Si dangling bond (backed by two O and one Si) with added H near the interface of SiO2 on Si0.75Ge0.25(110) strained to Si, depth in a-SiO2 = 1.4 Å, relative to interface 1
functional: r2SCAN
remark: one site in one model; shallow levels aren't counted; a lower structure may be missing
equilibrium defect charge state across the full band gap of Si0.75Ge0.25: 0.00 e

N on Si's site with added H near the interface of HfO2/SiO2 on Si0.75Ge0.25(001) strained to Si, 2.7 Å into the Si0.75Ge0.25 from interface 1, the upper (001) face of Si0.75Ge0.25 against SiO2
functional: r2SCAN
remark: one site in one model; shallow levels aren't counted
equilibrium defect charge state across the full band gap of Si0.75Ge0.25: 0.00 e